First-principles data

Formula; Symmetry; Method; Average QTAIM atomic volume of Sr [Å3]; Average QTAIM atomic volume of Cd [Å3]; Average QTAIM atomic volume of Ga [Å3]
SrCdGa₃; I4̄m2, no. 119; r²SCAN; 19.8; 23.2; 22.5